Relaxed structures from a DFT study of these cases:
- a regular As-As bond with added 2 H near the interface of Al2O3 on As-terminated In0.5Ga0.5As(001)
- a regular As-As bond near the interface of Al2O3 on As-terminated In0.5Ga0.5As(001)

They can include metastable forms and reference structures, such as a clean host or a free molecule. Learned potentials proposed many of the starting structures, and made any amorphous part.

A periodic cell (Al58As56Ga24H6In24O81, charge +3, net moment 1 μB), relaxed in r2SCAN:
249
Lattice="11.849 0 0 0 11.7451 0 -0.5169 -0.4714 31.2563" pbc="T T T"
As 8.048 2.232 0.098
As 7.762 7.088 0.118
As 4.209 4.748 0.206
H 5.342 5.76 0.29
As 1.025 0.841 0.369
As 10.775 4.982 0.469
As 0.815 6.634 0.545
As 3.55 9.369 0.649
As 10.962 10.998 0.581
In 5.963 8.724 1.449
In 5.837 2.986 1.627
Ga 8.803 0.317 1.674
In 11.805 2.924 1.739
Ga 2.803 11.411 1.762
Ga 2.78 5.819 1.933
Ga 8.972 5.928 1.888
In -0.023 8.775 1.881
As 4.207 1.378 2.987
As 7.509 10.293 2.952
As 7.46 4.403 3.17
As 4.341 7.295 3.181
As 10.183 1.555 3.278
As 1.559 4.24 3.323
As 10.17 7.425 3.376
As 1.516 10.169 3.438
In 5.863 -0.049 4.502
Ga 2.958 2.791 4.693
Ga 8.753 2.952 4.723
In -0.067 5.818 4.711
In 5.825 5.795 4.71
Ga 2.988 8.695 4.744
Ga 8.751 8.889 4.694
In 11.716 -0.031 4.757
As 7.395 1.403 6.089
As 7.405 7.345 6.115
As 4.317 10.261 6.107
As 1.545 1.4 6.163
As 4.269 4.28 6.163
As 10.143 4.391 6.167
As 1.553 7.261 6.16
As 10.118 10.257 6.199
Ga 2.907 -0.081 7.618
Ga 8.752 -0.02 7.623
In -0.086 2.893 7.611
Ga 2.872 5.767 7.608
Ga 8.768 5.878 7.61
In -0.088 8.734 7.615
In 5.836 8.779 7.647
In 5.848 2.835 7.658
As 10.149 1.417 9.049
As 4.227 7.249 9.041
As 4.24 1.377 9.115
As 1.503 4.347 9.087
As 7.423 4.375 9.068
As 10.138 7.296 9.092
As 1.521 10.205 9.066
As 7.43 10.248 9.1
In -0.108 -0.066 10.528
Ga 8.8 2.898 10.517
Ga 2.856 8.689 10.531
In 5.841 -0.07 10.624
Ga 2.859 2.869 10.552
In -0.154 5.779 10.565
In 5.777 5.798 10.571
Ga 8.779 8.781 10.579
As 1.456 1.438 11.981
As 7.454 1.472 12.009
As 10.148 4.271 12.045
As 1.458 7.237 11.992
As 7.388 7.279 11.993
As 4.263 10.098 11.982
As 10.171 10.231 12.033
As 4.202 4.308 12.052
Ga 2.861 -0.105 13.291
Ga 8.718 5.767 13.414
Ga 8.834 0.038 13.486
Ga 2.74 5.727 13.495
In -0.127 8.708 13.519
In -0.106 2.838 13.6
In 5.867 2.896 13.556
In 5.82 8.677 13.595
As 4.206 1.29 14.762
As 1.533 10.272 14.807
As 4.082 7.16 14.931
As 10.046 7.182 14.872
As 7.492 10.299 14.872
As 10.192 1.383 15.137
As 1.449 4.293 15.127
As 7.378 4.466 15.05
In 5.677 -0.179 16.336
Ga 8.848 8.82 16.321
Ga 2.918 8.88 16.297
Ga 2.841 2.563 16.38
Ga 8.749 2.973 16.462
In -0.263 5.814 16.491
In -0.036 -0.208 16.597
In 5.56 5.745 16.586
As 0.823 8.002 17.502
As 6.646 7.992 17.514
H 8.444 0.362 17.723
As 2.186 0.609 17.749
As 7.337 1.401 17.719
As 4.595 3.537 17.752
As 10.715 9.496 17.924
As 4.745 9.639 17.867
As 10.007 4.53 18.214
H 1.154 7.729 18.955
Al 3.001 3.92 19.423
O 1.394 4.628 19.724
O 9.566 11.429 19.734
Al -0.174 3.714 19.823
O 6.864 5.862 19.81
O -0.032 1.919 19.868
Al 8.628 5.693 19.941
Al 6.888 7.8 19.919
Al 1.554 1.019 20.047
Al 7.396 1.729 20.146
O 6.885 9.559 20.219
O 4.431 0.321 20.358
Al 10.354 1.04 20.375
O 8.736 7.457 20.437
O 9.076 2.304 20.454
Al 8.261 10.625 20.49
O 3.793 5.121 20.564
Al 5.545 10.77 20.576
O 2.71 2.475 20.664
O 6.045 2.766 20.724
Al 4.457 1.931 20.807
O 7.062 0.14 20.88
Al 5.452 5.693 20.852
Al 2.096 5.801 21.021
O 5.413 7.459 21.084
O 1.056 -0.156 21.233
O 2.576 7.484 21.388
O 8.76 4.893 21.547
O 11.148 3.761 21.567
O 0.333 6.331 21.568
Al 9.74 8.224 21.74
O 11.459 8.825 21.835
O 9.051 9.871 21.907
Al 9.31 3.246 21.976
Al 4.093 8.271 21.989
O 4.675 9.992 22.003
O 10.433 0.789 22.188
Al 0.593 10.335 22.299
O 6.238 5.085 22.38
Al 1.012 7.794 22.366
O 4.379 2.647 22.529
Al 6.157 3.285 22.493
O 1.945 4.73 22.492
O 7.768 2.478 22.632
Al 0.146 4.933 22.593
Al 2.671 3.168 22.721
Al 7.918 5.772 22.857
O 9.106 7.129 23.045
O 1.851 9.354 23.013
Al 9.726 11.049 23.01
Al 11.399 1.838 23.274
O 1.22 2.356 23.29
Al 4.733 10.971 23.547
O 10.073 2.939 23.639
O 5.838 0.756 23.715
O 4.015 7.673 23.699
O 11.318 10.72 23.713
O 8.441 -0.104 24.02
Al 7.452 1.38 23.978
O 3.493 0.509 24.126
O 1.168 7.249 24.074
O 8.334 4.771 24.309
O 11.401 5.12 24.279
Al 4.595 1.956 24.428
O 6.092 3.2 24.352
O 6.066 10.026 24.373
O 6.946 6.748 24.462
Al 2.498 8.534 24.54
O 3.137 3.25 24.62
Al 5.211 7.082 24.824
Al 8.672 7.488 24.769
O 8.92 9.172 24.794
O 3.671 9.948 24.826
Al 9.934 4.226 24.857
O -0.115 1.349 24.976
Al 7.681 10.302 24.992
Al 6.66 4.784 25.071
Al 1.466 2.338 25.19
Al -0.21 -0.356 25.305
O 4.97 5.402 25.348
Al 0.766 6.016 25.29
Al 2.933 -0.327 25.648
O 7.859 1.619 25.741
Al 3.492 4.532 25.832
O 1.251 10.692 25.93
O 2.399 5.847 25.958
Al 5.214 9.847 25.956
O 9.45 6.71 26.107
O 0.908 3.633 26.22
O 2.379 1.257 26.296
O 4.885 2.035 26.266
O 5.112 8.096 26.266
O 2.127 8.38 26.308
O 10.231 -0.109 26.378
O 9.858 3.335 26.38
Al 9.502 1.537 26.46
Al 6.546 2.43 26.636
O 6.979 10.122 26.639
O 6.925 4.188 26.724
O 0.23 6.6 26.898
O 4.324 11.115 26.868
Al 10.549 7.388 27.262
O 11.03 9.114 27.285
Al 1.028 9.476 27.315
Al 3.458 1.976 27.522
O 3.328 3.79 27.503
Al 2.039 6.921 27.472
Al 10.494 10.723 27.9
Al 1.112 3.618 27.955
Al 4.971 7.646 27.962
O 6.465 6.649 28.119
Al 9.769 3.478 28.17
O 9.406 1.747 28.255
O 6.871 1.993 28.296
Al 6.782 4.912 28.334
O 3.722 6.487 28.256
H 7.24 7.313 28.265
Al 7.514 9.989 28.309
O 0.306 11.046 28.388
O 1.735 2.048 28.641
O 8.927 11.017 28.647
Al 4.655 11.224 28.637
O 11.323 4.048 28.675
O 1.689 8.414 28.66
O 8.164 8.406 28.688
O 1.619 5.245 28.753
O 4.595 9.161 28.766
O 4.405 1.336 28.911
O 8.456 4.496 28.893
Al 3.565 4.856 28.993
O 10.399 6.815 29.004
O 6.435 11.18 29.045
Al 7.946 0.78 29.1
O 5.406 4.123 29.095
O 2.861 11.035 29.171
Al 1.416 0.387 29.259
Al -0.081 5.616 29.476
Al 5.68 2.376 29.583
Al 2.954 9.271 29.585
H 8.675 4.627 29.854
Al 8.963 7.44 29.914
H 10.268 10.077 30.397

A periodic cell (Al58As56Ga24H6In24O81, charge +3, net moment 1 μB), relaxed in r2SCAN:
249
Lattice="11.849 0 0 0 11.7451 0 -0.5169 -0.4714 31.2563" pbc="T T T"
As 8.043 2.35 0.184
As 4.194 4.781 0.188
As 0.913 0.898 0.333
H 5.32 5.809 0.259
As 0.662 6.658 0.274
As 10.652 5.004 0.378
As 10.892 11.039 0.574
As 3.535 9.473 0.707
In 5.992 8.805 1.336
Ga 8.79 0.358 1.663
In 11.707 3.013 1.712
In 5.726 3.151 1.727
In 11.804 8.769 1.746
Ga 2.649 5.913 1.764
Ga 8.909 6.076 1.751
Ga 2.699 11.509 1.761
As 7.454 10.368 2.925
As 4.139 1.439 2.981
As 7.439 4.545 3.139
As 4.245 7.374 3.052
As 1.498 4.34 3.238
As 10.128 1.626 3.27
As 10.127 7.498 3.296
As 1.413 10.203 3.383
In 5.803 0.006 4.485
Ga 2.883 2.886 4.648
Ga 8.716 8.954 4.641
In 11.654 0.021 4.731
Ga 8.699 3.04 4.697
In 5.741 5.898 4.651
In 11.717 5.887 4.656
Ga 2.922 8.747 4.678
As 1.493 1.46 6.116
As 7.344 1.469 6.053
As 4.215 4.356 6.115
As 10.102 4.456 6.139
As 1.498 7.314 6.117
As 7.356 7.409 6.065
As 4.255 10.3 6.065
As 10.065 10.307 6.176
Ga 2.857 -0.028 7.58
Ga 8.7 0.034 7.596
In 5.795 2.898 7.622
In 11.717 2.94 7.584
Ga 2.817 5.822 7.578
Ga 8.715 5.93 7.582
In 5.788 8.831 7.615
In 11.714 8.783 7.589
As 10.106 1.461 9.025
As 7.378 4.419 9.042
As 4.184 7.293 9.012
As 1.478 10.252 9.037
As 4.197 1.425 9.08
As 1.46 4.39 9.06
As 10.092 7.34 9.068
As 7.384 10.294 9.077
In -0.147 -0.026 10.509
Ga 2.817 2.906 10.53
Ga 8.757 2.933 10.501
In 5.735 5.84 10.549
In 11.654 5.815 10.542
Ga 2.813 8.726 10.507
In 5.795 -0.028 10.601
Ga 8.739 8.82 10.562
As 1.425 1.468 11.968
As 7.415 1.501 11.998
As 4.171 4.336 12.034
As 10.113 4.302 12.029
As 1.417 7.269 11.974
As 7.351 7.309 11.981
As 4.222 10.134 11.963
As 10.138 10.264 12.019
Ga 2.826 -0.084 13.286
Ga 8.683 5.789 13.406
Ga 8.802 0.059 13.473
Ga 2.709 5.756 13.473
In -0.15 8.735 13.505
In -0.137 2.865 13.588
In 5.826 2.918 13.55
In 5.781 8.706 13.58
As 4.177 1.302 14.771
As 1.492 10.305 14.81
As 4.049 7.18 14.929
As 10.017 7.203 14.861
As 7.459 10.319 14.864
As 10.171 1.397 15.128
As 1.433 4.31 15.118
As 7.351 4.475 15.054
In 5.661 -0.165 16.347
Ga 8.827 8.839 16.309
Ga 2.888 8.906 16.294
Ga 2.82 2.576 16.394
Ga 8.732 2.97 16.455
In 11.569 5.832 16.47
In -0.045 -0.185 16.599
In 5.534 5.759 16.582
As 0.792 8.02 17.502
As 6.625 8.003 17.512
H 8.457 0.346 17.735
As 7.346 1.386 17.742
As 2.176 0.62 17.784
As 4.595 3.524 17.764
As 10.684 9.517 17.921
As 4.73 9.648 17.881
As 10.027 4.504 18.194
H 1.118 7.732 18.955
Al 3.003 3.858 19.451
Al -0.165 3.681 19.816
O 1.41 4.578 19.759
O 6.881 5.843 19.798
O 9.593 11.418 19.838
O -0.025 1.886 19.909
Al 8.651 5.673 19.904
Al 6.904 7.772 19.908
Al 1.536 0.957 20.09
Al 7.41 1.697 20.173
O 6.905 9.521 20.258
O 4.415 0.249 20.413
O 8.771 7.443 20.392
Al 10.363 1.047 20.452
O 9.08 2.295 20.486
Al 8.269 10.597 20.535
O 3.802 5.064 20.585
Al 5.555 10.72 20.616
O 2.693 2.395 20.775
O 6.039 2.705 20.758
Al 5.461 5.645 20.83
O 7.063 0.106 20.912
Al 4.46 1.856 20.86
Al 2.133 5.733 21.082
O 5.444 7.41 21.103
O 1.031 -0.21 21.29
O 11.142 3.759 21.544
O 8.753 4.885 21.515
O 2.628 7.414 21.491
O 0.4 6.29 21.623
Al 9.766 8.204 21.709
O -0.363 8.771 21.919
Al 9.323 3.26 22.003
O 9.078 9.846 21.957
Al 4.154 8.207 22.054
O 4.731 9.933 22.075
O 10.418 0.841 22.29
O 6.216 5.027 22.358
Al 0.611 10.29 22.387
Al 6.17 3.228 22.522
O 1.942 4.569 22.509
Al 1.054 7.736 22.458
O 4.392 2.546 22.589
Al 0.166 4.868 22.595
O 7.795 2.43 22.66
Al 2.641 2.994 22.736
Al 7.862 5.757 22.786
O 9.052 7.135 22.984
Al 9.755 11.062 23.017
O 1.862 9.308 23.104
Al 11.29 1.851 23.485
O 1.177 2.193 23.516
Al 4.807 10.902 23.624
O 10.088 3.095 23.674
O 5.921 0.692 23.799
O 4.069 7.64 23.774
O 11.317 10.721 23.793
Al 7.539 1.334 24.02
O 8.483 -0.195 24.09
O 3.561 0.443 24.182
O 8.276 4.761 24.216
O 1.246 7.176 24.173
O -0.322 5.098 24.278
O 6.106 3.165 24.382
O 6.948 6.74 24.447
Al 4.67 1.886 24.472
O 6.109 9.957 24.487
Al 2.551 8.468 24.599
O 3.194 3.198 24.672
Al 8.638 7.409 24.696
Al 9.918 4.531 24.873
Al 5.265 7.084 24.912
O 3.703 9.892 24.902
Al 6.691 4.743 25.077
O 8.863 9.026 25.109
Al 7.715 10.275 25.133
O 11.308 1.305 25.226
Al 1.603 2.391 25.279
O 5.041 5.382 25.394
Al 0.901 5.854 25.354
Al -0.353 11.25 25.479
O 8.056 1.688 25.734
O 9.658 6.402 25.743
Al 2.918 11.351 25.679
Al 3.617 4.463 25.887
O 2.541 5.797 26
O 1.221 10.672 26.006
Al 5.226 9.844 26.073
O 2.403 1.216 26.307
Al 9.809 1.687 26.313
O 5.002 1.97 26.315
O 9.931 3.554 26.322
O 0.981 3.662 26.262
O 5.277 8.08 26.37
O 2.207 8.318 26.373
O 10.085 -0.355 26.579
Al 6.687 2.41 26.649
O 6.99 4.192 26.75
O 6.947 10.349 26.76
O 0.302 6.403 27.014
Al 10.588 7.225 26.99
O 11.135 8.897 27.039
O 4.257 11.084 26.958
Al 1.046 9.357 27.344
Al 3.553 1.847 27.534
O 3.38 3.661 27.537
Al 2.281 6.839 27.512
H 9.006 0.003 27.703
Al 1.248 3.582 28.02
Al 10.314 10.182 28.001
Al 9.939 3.717 28.061
Al 5.264 7.583 28.078
O 9.736 1.966 28.166
O 4.018 6.363 28.219
O 6.923 6.759 28.221
O 7.017 1.918 28.304
Al 6.88 4.948 28.381
Al 7.422 10.29 28.448
O 0.141 10.736 28.479
O 8.796 -0.261 28.639
O 1.672 1.914 28.631
O 10.133 6.72 28.644
O 8.764 9.06 28.557
O -0.366 4.163 28.661
O 1.834 5.265 28.702
O 1.666 8.202 28.699
O 4.481 8.996 28.785
Al 4.529 11.099 28.754
O 8.529 4.431 28.922
O 4.43 1.256 28.964
Al 3.738 4.773 28.994
O 5.516 4.034 29.082
Al 0.042 5.864 29.059
Al 1.255 0.241 29.227
Al 8.502 7.389 29.224
O 2.717 10.895 29.152
Al 8.423 1.417 29.259
O 6.153 10.909 29.366
Al 5.774 2.25 29.572
Al 2.894 9.123 29.619
H 8.859 4.566 29.883
H 10.127 10.215 30.379
As 7.156 6.725 31.209

A periodic cell (Al58As56Ga24H6In24O81, charge +3, net moment 1 μB), relaxed in r2SCAN:
249
Lattice="11.849 0 0 0 11.7451 0 -0.5169 -0.4714 31.2563" pbc="T T T"
As 8.026 2.208 0.113
As 4.183 4.74 0.202
As 7.872 7.383 0.236
H 5.337 5.734 0.296
As 10.753 4.947 0.448
As 1.101 0.9 0.537
As 11.004 11.05 0.534
As 0.792 6.601 0.55
As 3.466 9.354 0.583
In 5.844 8.732 1.479
Ga 8.822 0.28 1.709
In 5.786 2.965 1.685
In 11.771 2.983 1.841
In 11.815 8.763 1.828
Ga 2.81 11.356 1.839
Ga 2.745 5.826 1.942
Ga 8.963 5.896 1.853
As 7.49 10.266 2.947
As 4.197 1.339 3.036
As 7.45 4.392 3.164
As 4.309 7.277 3.208
As 10.175 1.528 3.311
As 10.153 7.42 3.345
As 1.579 4.251 3.376
As 1.478 10.117 3.458
In 5.872 11.673 4.547
Ga 2.95 2.77 4.743
Ga 8.741 2.933 4.744
In 5.816 5.779 4.726
In 11.767 5.825 4.729
Ga 8.737 8.853 4.7
In 11.714 -0.062 4.793
Ga 2.957 8.669 4.783
As 7.395 1.385 6.118
As 7.399 7.322 6.131
As 4.307 10.233 6.125
As 1.534 1.376 6.19
As 4.274 4.258 6.186
As 10.136 4.377 6.174
As 1.534 7.243 6.2
As 10.106 10.218 6.21
Ga 2.902 -0.107 7.643
Ga 8.75 -0.054 7.641
In -0.096 2.873 7.633
Ga 2.866 5.734 7.63
Ga 8.766 5.853 7.629
In 5.845 2.811 7.692
In -0.102 8.716 7.658
In 5.827 8.751 7.672
As 4.237 1.347 9.139
As 10.144 1.387 9.064
As 1.496 4.321 9.107
As 7.423 4.353 9.091
As 4.217 7.22 9.06
As 10.128 7.267 9.121
As 1.517 10.185 9.093
As 7.425 10.224 9.12
In -0.109 -0.087 10.548
Ga 8.798 2.866 10.53
Ga 2.849 8.652 10.546
In 5.839 -0.101 10.646
Ga 2.856 2.841 10.565
In -0.151 5.75 10.582
In 5.776 5.772 10.586
Ga 8.776 8.757 10.598
As 1.458 1.413 12.003
As 7.448 1.45 12.033
As 1.445 7.216 12.016
As 7.379 7.26 12.015
As 4.254 10.069 11.999
As 10.146 4.24 12.06
As 4.201 4.281 12.072
As 10.17 10.209 12.056
Ga 2.855 -0.144 13.301
Ga 8.721 5.74 13.413
Ga 8.836 0.012 13.49
Ga 2.741 5.707 13.496
In -0.114 8.685 13.533
In -0.102 2.813 13.612
In 5.86 2.869 13.573
In 5.814 8.65 13.612
As 4.194 1.258 14.78
As 1.51 10.274 14.84
As 10.039 7.16 14.881
As 7.486 10.282 14.885
As 4.07 7.138 14.963
As 1.457 4.268 15.143
As 7.379 4.451 15.064
As 10.195 1.36 15.153
In 5.683 -0.202 16.341
Ga 8.854 8.801 16.321
Ga 2.902 8.867 16.313
Ga 2.834 2.527 16.398
Ga 8.759 2.95 16.45
In -0.255 5.797 16.486
In -0.027 -0.221 16.619
In 5.565 5.718 16.6
As 0.812 7.983 17.52
As 6.649 7.97 17.519
H 8.462 0.341 17.727
As 7.353 1.381 17.717
As 2.187 0.593 17.808
As 4.612 3.479 17.761
As 10.704 9.478 17.937
As 4.754 9.626 17.896
As 10.033 4.513 18.232
H 1.138 7.693 18.971
Al 3.02 3.9 19.415
O 1.422 4.597 19.778
O 6.912 5.825 19.819
O 9.59 11.433 19.765
O -0.025 1.938 19.902
Al -0.176 3.735 19.876
Al 6.931 7.774 19.908
Al 8.672 5.657 19.951
Al 1.56 1.043 20.084
Al 7.412 1.716 20.129
O 6.916 9.536 20.219
O 4.443 0.326 20.376
Al 10.354 1.065 20.379
O 8.767 7.428 20.441
O 9.07 2.308 20.502
O 3.851 5.121 20.5
Al 8.275 10.613 20.485
Al 5.552 10.754 20.519
Al 4.482 1.936 20.807
O 2.728 2.491 20.756
O 6.083 2.755 20.758
Al 5.498 5.663 20.845
O 7.072 0.126 20.869
Al 2.173 5.796 21.022
O 5.465 7.431 21.076
O 1.046 -0.074 21.331
O 2.611 7.503 21.322
O 11.151 3.713 21.643
O 8.785 4.865 21.57
O 0.422 6.201 21.663
Al 9.759 8.211 21.729
O -0.353 8.781 21.759
Al 4.138 8.267 21.923
O 9.069 9.861 21.914
Al 9.334 3.227 22.048
O 4.694 9.988 21.973
O 10.442 0.815 22.204
Al 1.041 7.763 22.287
Al 0.6 10.31 22.272
O 6.26 5.059 22.408
Al 6.192 3.256 22.52
O 4.427 2.605 22.574
O 2.238 4.871 22.557
O 7.801 2.455 22.71
Al 2.75 3.226 22.714
Al 0.38 4.735 22.714
Al 7.947 5.759 22.849
O 1.909 9.374 22.937
Al 9.74 11.077 22.975
O 9.092 7.147 23.053
Al -0.369 1.907 23.179
O 1.087 2.881 23.265
Al 4.729 10.941 23.532
O 4.08 7.681 23.648
O 11.268 10.566 23.691
O 5.855 0.69 23.804
O 10.124 2.888 23.789
O 8.446 -0.152 24.025
Al 7.474 1.341 24.027
O 1.204 7.353 24.021
O 3.467 0.491 24.164
O 8.35 4.768 24.31
O -0.399 5.166 24.332
O 6.056 9.907 24.325
O 6.09 3.163 24.393
Al 2.603 8.516 24.423
Al 4.601 1.904 24.454
O 6.949 6.711 24.488
O 0.355 1.087 24.588
O 3.131 3.169 24.669
Al 5.234 7.102 24.827
Al 8.679 7.443 24.788
O 3.695 9.943 24.815
Al 9.969 4.296 24.904
O 8.931 9.124 24.921
Al 7.662 10.23 24.904
Al 6.63 4.792 25.03
Al 1.54 2.272 25.233
Al -0.118 11.313 25.2
O 4.895 5.417 25.291
Al 0.669 6.266 25.251
Al 2.943 -0.385 25.713
O 7.884 1.611 25.792
Al 3.447 4.532 25.807
Al 5.23 9.799 25.943
O 2.154 5.658 25.989
O 1.219 10.516 26.026
O 9.515 6.7 26.103
O 2.446 8.178 26.189
O 10.42 0.174 26.305
O 4.869 1.959 26.292
O 0.75 3.321 26.34
O 5.257 8.056 26.324
O 2.377 1.156 26.414
Al 9.513 1.754 26.512
O 9.791 3.506 26.479
Al 6.509 2.431 26.61
O 6.994 10.196 26.583
O 6.811 4.187 26.685
O 0.206 7.181 26.731
O 4.35 11.035 26.887
Al 1.013 8.937 26.962
H 8.527 -0.406 27.278
Al 10.332 7.633 27.362
O 11.099 9.347 27.429
O 3.358 3.79 27.479
Al 2.138 6.776 27.495
Al 3.469 1.962 27.568
Al 10.636 10.956 27.804
Al 1.055 3.612 28.005
Al 5.103 7.578 28.039
O 3.806 6.402 28.222
Al 7.501 9.793 28.224
O 8.853 11.125 28.184
O 9.359 1.862 28.328
O 6.814 2 28.288
Al 9.645 3.688 28.307
Al 6.734 4.893 28.287
O 6.558 6.632 28.416
O 8.536 8.394 28.363
O 1.735 8.351 28.524
O 1.493 5.35 28.615
Al 4.677 11.144 28.645
O -0.111 0.227 28.724
O 1.88 2.175 28.791
O 11.3 3.992 28.775
O 8.415 4.876 28.8
O 4.602 9.135 28.781
H 11.209 1.022 28.946
O 4.425 1.25 28.95
O 10.341 6.687 28.889
Al 3.68 4.785 28.99
O 6.518 11.06 29.035
Al 7.835 0.83 29.139
O 5.41 4.069 29.118
O 2.767 11.031 29.127
Al 8.443 6.776 29.208
Al 1.571 0.573 29.501
Al -0.169 5.627 29.488
Al 2.899 9.258 29.506
Al 5.656 2.349 29.645
H 10.311 10.227 30.31
